* splitting of chemisorbed SiFN(CH3)2 into adsorbed SiN(CH3)2 and a fluorine adatom on Si-terminated Mo5Si3(110): r²SCAN+rVV10//rev-vdW-DF2 (remark: not checked against measurements) reaction energy (each species adsorbed separately) 0.21 eV
* Si0.5Ge0.5(100)-(2×1), with one H on each dimer atom, etch step F2(g) → 2 F (together on its neighbour Si), with the surface's Si-Si and Si-Ge parted, and Si-Ge formed (the first reaction of F2 near the Si-Si back bond of (*Ge)(*GeH)(*Si)SiH), near the site: one Si that starts bonded to Si at 2.36, Si at 2.36, Si at 2.39 and Ge at 2.41 Å, 1.22 nm² cell: r²SCAN+rVV10 (remark: not checked against measurements; one random arrangement of the alloy) reaction energy (from the separated reactants to the product) -6.00 eV
* RuAl(110) with 1.0 Cl per nm² on the terrace, etch step *RuCl3 + *Cl → RuCl4(g) (the Ru is an adatom, and takes Cl from the terrace), 1.00 nm² cell: rev-vdW-DF2//r²SCAN+rVV10 (remark: not checked against measurements; a structure isn't fully relaxed; its electronic state is in doubt; r2SCAN+rVV10's magnetism here may be an artefact; the open-shell product is less sure) reaction energy (to the separated products) 5.76 eV, desorption energy of the gaseous product (from its lowest adsorbed form found) 6.17 eV
* 2×2 Si(111) (adatoms plus rest atoms), clean, etch step F2(g) → 2 F (each on 1 Si) (F2 breaking its F-F bond), 1.54 nm² cell: RPBE//r²SCAN+rVV10 (remark: not checked against measurements) reaction energy (from the separated reactants to the product) -8.71 eV